First-principles data

We ran r2SCAN+rVV10 on a single Cu adatom at an Co-substituted B-type step of Cu(111), with every second edge atom replaced by Co (remark: this method missed its lab check on barriers; the added element's arrangement is assumed) and found that its E$_d$ on the upper terrace (hop mechanism) is 0.067 eV, its E$_d$ for hopping along the lower side of the step edge is 0.405 eV, its step-down diffusion barrier via the hopping mechanism, relative to the upper-edge site is 0.474 eV, its excess energy of the hop-down transition state over the terrace-hop transition state is 0.360 eV, its exchange barrier for interlayer transport down the step, measured from the upper-edge site is 0.080 eV and its step-edge (Ehrlich–Schwoebel) barrier for interlayer exchange, descent saddle minus terrace saddle is -0.034 eV.
When a single Rh adatom at a close-packed step of Mo(110) is calculated with PBEsol (remark: the same calculation in r2SCAN+rVV10 missed its lab check on barriers), the E$_d$ on the upper terrace (hop mechanism) is 0.724 eV, the E$_d$ for hopping along the lower side of the step edge is 0.513 eV, the step-down diffusion barrier via the hopping mechanism, relative to the upper-edge site is 1.176 eV, the excess energy of the hop-down transition state over the terrace-hop transition state is 0.702 eV, the exchange barrier for interlayer transport down the step, measured from the upper-edge site is 0.958 eV and the step-edge (Ehrlich–Schwoebel) barrier for interlayer exchange, descent saddle minus terrace saddle is 0.485 eV.
When a single Ag adatom at a B step (with a triangular microfacet) of Ag(111) is calculated with r2SCAN+rVV10 (remark: this method missed its lab check on barriers), the E$_d$ on the upper terrace (hop mechanism) is 0.057 eV, the E$_d$ for hopping along the lower side of the step edge is 0.322 eV, the step-down diffusion barrier via the hopping mechanism, relative to the upper-edge site is 0.391 eV, the excess energy of the hop-down transition state over the terrace-hop transition state is 0.339 eV, the exchange barrier for interlayer transport down the step, measured from the upper-edge site is 0.172 eV and the step-edge (Ehrlich–Schwoebel) barrier for interlayer exchange, descent saddle minus terrace saddle is 0.119 eV.
When a single Ir adatom at an In-substituted A-type step of Ir(111), with every second edge atom replaced by In is calculated with r2SCAN+rVV10 (remark: this method missed its lab check on barriers; the adatom is metastable, as it's lower once it enters or rearranges the surface; the added element's arrangement is assumed), the E$_d$ on the upper terrace (hop mechanism) is 0.407 eV, the E$_d$ for hopping along the lower side of the step edge is 1.242 eV, the step-down diffusion barrier via the hopping mechanism, relative to the upper-edge site is 1.049 eV, the excess energy of the hop-down transition state over the terrace-hop transition state is 0.538 eV, the exchange barrier for interlayer transport down the step, measured from the upper-edge site is 0.105 eV and the step-edge (Ehrlich–Schwoebel) barrier for interlayer exchange, descent saddle minus terrace saddle is -0.406 eV.
When a single Ru adatom at an A step (with a square microfacet) of Ni(111) is calculated with RPBE (remark: the same calculation in r2SCAN+rVV10 missed its lab check on barriers), the E$_d$ on the upper terrace (hop mechanism) is 0.066 eV, the E$_d$ for hopping along the lower side of the step edge is 0.451 eV, the step-down diffusion barrier via the hopping mechanism, relative to the upper-edge site is 0.688 eV, the excess energy of the hop-down transition state over the terrace-hop transition state is 0.654 eV, the exchange barrier for interlayer transport down the step, measured from the upper-edge site is 0.117 eV and the step-edge (Ehrlich–Schwoebel) barrier for interlayer exchange, descent saddle minus terrace saddle is 0.083 eV.
We ran RPBE on a single Rh adatom at an Al-substituted A-type step of Rh(111), with every second edge atom replaced by Al (remark: the same calculation in r2SCAN+rVV10 missed its lab check on barriers; the added element's arrangement is assumed) and found that its E$_d$ on the upper terrace (hop mechanism) is 0.148 eV, its E$_d$ for hopping along the lower side of the step edge is 0.783 eV, its step-down diffusion barrier via the hopping mechanism, relative to the upper-edge site is 0.691 eV, its excess energy of the hop-down transition state over the terrace-hop transition state is 0.200 eV, its exchange barrier for interlayer transport down the step, measured from the upper-edge site is 0.346 eV and its step-edge (Ehrlich–Schwoebel) barrier for interlayer exchange, descent saddle minus terrace saddle is -0.146 eV.
When a lone Mo adatom at a square-microfaceted A step on Co(0001) is calculated with r2SCAN+rVV10 (remark: this method missed its lab check on barriers; functionals disagree on its spin), the E$_d$ on the upper terrace (hop mechanism) is 0.252 eV, the E$_d$ for hopping along the lower side of the step edge is 0.342 eV, the step-down diffusion barrier via the hopping mechanism, relative to the upper-edge site is 0.567 eV, the excess energy of the hop-down transition state over the terrace-hop transition state is 0.632 eV, the exchange barrier for interlayer transport down the step, measured from the upper-edge site is 0.131 eV and the step-edge (Ehrlich–Schwoebel) barrier for interlayer exchange, descent saddle minus terrace saddle is 0.196 eV.
When a lone Ir adatom at a square-microfaceted A step on Ru(0001) is calculated with RPBE (remark: the same calculation in r2SCAN+rVV10 missed its lab check on barriers), the E$_d$ on the upper terrace (hop mechanism) is 0.607 eV, the E$_d$ for hopping along the lower side of the step edge is 1.113 eV, the step-down diffusion barrier via the hopping mechanism, relative to the upper-edge site is 0.812 eV, the excess energy of the hop-down transition state over the terrace-hop transition state is 0.191 eV, the exchange barrier for interlayer transport down the step, measured from the upper-edge site is 0.544 eV and the step-edge (Ehrlich–Schwoebel) barrier for interlayer exchange, descent saddle minus terrace saddle is -0.077 eV.
When a single Al adatom at a B step (with a triangular microfacet) of Al(111) is calculated with r2SCAN+rVV10 (remark: this method missed its lab check on barriers), the E$_d$ on the upper terrace (hop mechanism) is 0.100 eV, the E$_d$ for hopping along the lower side of the step edge is 0.456 eV, the step-down diffusion barrier via the hopping mechanism, relative to the upper-edge site is 0.165 eV, the excess energy of the hop-down transition state over the terrace-hop transition state is 0.196 eV, the exchange barrier for interlayer transport down the step, measured from the upper-edge site is 0.045 eV and the step-edge (Ehrlich–Schwoebel) barrier for interlayer exchange, descent saddle minus terrace saddle is 0.076 eV.